TASK predicts that extra O atom at an interstitial site near the amorphous HfO<sub>2</sub>/amorphous SiO<sub>2</sub> interface (a-HfO<sub>2</sub>, distance to interface 2 = 2.1 Å, q = 0: bonds to 1 Hf + 1 Si, q = -2: bonds to 2 Hf + 1 Si) (remark: one site in one model; shallow levels aren't counted; the defect moves or rebonds away from this site; its depth differs with its charge) has a most stable defect charge state with the Fermi energy at the amorphous HfO<sub>2</sub> valence-band edge of 0.00 e and an equilibrium charge state at E<sub>F</sub> = E<sub>C</sub> in a-HfO<sub>2</sub> of -2 e.